crystal  case  theory  remark  result
splitting of RuH(PF₂)(PF₃)* into co-products RuH(PF₃)* and PF₂* on the (0001) face of ruthenium  -  harmonic transition-state theory on RPBE//rev-vdW-DF2  the barrier may be too low, as DFT didn't follow the whole path; an earlier saddle may be higher  log10 of the forward rate constant in s⁻¹ (200 °C) 4.7; log10 of the forward rate constant in s⁻¹ (300 °C) 6.1; log10 of the forward rate constant in s⁻¹ (400 °C) 7.1
a-InGaZnO₄ (cooling rate 270 K/ps)  O atom (bonded to 1 In and 3 Ga at 1.86 to 2.20 Å), defect-free, melt-quenched sample 2  DFT (r2SCAN)  such values missed their lab check; a learned potential made the glass  quadrupole coupling C_Q of ¹⁷O 2.57 MHz; field-gradient asymmetry η 0.07